Task: estimate the LAK on r²SCAN geometries result for an O atom (neighbours Ga at 1.86 Å (which has 4 O), Ga at 1.91 Å (5 O), In at 2.14 Å (6 O); 3.73 Å from the defect) at an O vacancy (charge +2; the missing O was bonded to 1 In and 2 Ga; nearest metals Ga at 2.5 Å, In at 2.7 Å, In at 3.4 Å, Ga at 3.6 Å and Ga at 3.7 Å) in amorphous ternary oxide containing indium and gallium in a mole ratio of 1 to 5 (remark: such values missed their lab check; a learned potential made the glass; includes a lasting rearrangement of the glass).
Answer: ¹⁷O NMR quadrupolar coupling parameter C_Q 4.27 MHz and EFG asymmetry parameter η 0.29

Task: estimate the r2SCAN result for an O atom (bonded to 2 Ga and 1 Zn; 3.32 Å from the defect) at an O vacancy holding one H (charge +1; as H on metal; the missing O was bonded to 3 Ga; nearest metals Ga at 1.6 Å, Ga at 2.0 Å, Ga at 3.0 Å, Ga at 3.1 Å and Zn at 3.3 Å) in amorphous ternary oxide containing gallium and zinc in a mole ratio of 5 to 1 (remark: such values missed their lab check; a learned potential made the glass; includes a lasting rearrangement of the glass).
Answer: ¹⁷O NMR quadrupolar coupling parameter C_Q 5.35 MHz and EFG asymmetry parameter η 0.47

Task: estimate the r2SCAN result for an O atom (bonded to 2 In and 1 Ga; 3.73 Å from the defect) at interstitial H (charge +1; as a hydroxyl; nearest metals Ga at 2.5 Å, In at 2.6 Å, Ga at 2.7 Å, Ga at 2.8 Å and In at 3.2 Å) in amorphous ternary oxide containing indium and gallium in a mole ratio of 1 to 2 (remark: such values missed their lab check; a learned potential made the glass).
Answer: ¹⁷O NMR quadrupolar coupling parameter C_Q 5.19 MHz and EFG asymmetry parameter η 0.70

Task: estimate the LAK on r²SCAN geometries result for an O atom (bonded to 2 In and 2 Zn; 2.48 Å from the defect) at an O vacancy holding two H (charge +2; as one H on metal and a hydroxyl; the missing O was bonded to 2 In and 2 Zn; nearest metals In at 2.1 Å, Zn at 2.1 Å, Zn at 2.4 Å, In at 2.8 Å and Zn at 3.0 Å) in amorphous ternary oxide containing indium and zinc in a mole ratio of 1 to 2 (remark: such values missed their lab check; a learned potential made the glass).
Answer: ¹⁷O NMR quadrupolar coupling parameter C_Q 1.43 MHz